DFT results

At the r²SCAN level, Ba<sub>2</sub>Mn<sub>2</sub>S<sub>5</sub> (space group C2/m) shows an abs(C<sub>Q</sub>) for Mn of 10.8 MHz and a highest pure quadrupole resonance frequency of manganese of 2.91 MHz.
At the r²SCAN level, HfZr<sub>12</sub>Bi<sub>3</sub> (space group Pmmm) shows a Bi 6p orbital occupancy per atom of 3.6 and a centroid of the occupied Bi 6p PDOS (E<sub>F</sub> = 0) of -3.69 eV.
At the r²SCAN level, Y<sub>3</sub>Si<sub>2</sub> (space group Immm) shows a lightness in the CIE L*a*b* color space of 73, a CIELAB a* of 1, a CIELAB b* of 1 and a CIELAB chroma of 1.
At the r²SCAN level, Cu<sub>3</sub>Au<sub>3</sub>Zn (space group P6<sub>3</sub>/m) shows a volume-normalised absorption cross-section of a small spherical particle in water over 400–700 nm of 24 μm²/μm³ and a volume-normalised absorption cross-section of a small spherical particle in water over 700–1350 nm of 1.8 μm²/μm³.
According to r²SCAN, ordered CaCu<sub>2</sub>As<sub>1.5</sub>P<sub>0.5</sub> (space group P-4m2) has a volume-normalised absorption cross-section of a small spherical particle in water over 400–700 nm of 16 μm²/μm³ and a volume-normalised absorption cross-section of a small spherical particle in water over 700–1350 nm of 8.1 μm²/μm³.
According to r²SCAN, LaAuAs (space group P63/mmc) has a volume-normalised absorption cross-section of a small spherical particle in water over 400–700 nm of 13 μm²/μm³ and a volume-normalised absorption cross-section of a small spherical particle in water over 700–1350 nm of 3.7 μm²/μm³.
At the r2SCAN+U level, SrMn<sub>4</sub>F<sub>12</sub> (space group Im-3m) shows a 4d-projected local density of states at the Fermi level per eV per strontium atom of 0.002, a 3d-projected local density of states at the Fermi level per eV per manganese atom of 0.45 and a 2p-projected local density of states at the Fermi level per eV per fluorine atom of 0.086.
At the r²SCAN level, MgScO(BO<sub>3</sub>) (space group Pnma) shows a distance between the nearest boron and oxygen atoms of 1.37 Å, a distance between the nearest magnesium and oxygen atoms of 2.01 Å and a distance between the nearest scandium and oxygen atoms of 2.02 Å.
According to r²SCAN, GdBe13 (space group Fm-3c) has a 5d-projected local density of states at the Fermi level per eV per gadolinium atom of 0.57 and a 4f-projected local density of states at the Fermi level per eV per gadolinium atom of 0.018.
According to r²SCAN, La8AgAl2 (space group Immm) has an Al 3p orbital occupancy per atom of 2.0 and a centroid of the occupied Al 3p PDOS (E<sub>F</sub> = 0) of -1.42 eV.
According to r²SCAN, Ba3CdGe2O8 (space group P-3m1) has a m<sub>e</sub>* (∥ ab) of 0.37 m_e and an electron mass parallel to the c-axis of 0.44 m_e.
According to r²SCAN, Sc<sub>4</sub>SbAsTe<sub>2</sub> (space group P2/m) has a DOS at the Fermi level (SOC included) of 0.52 per eV per atom.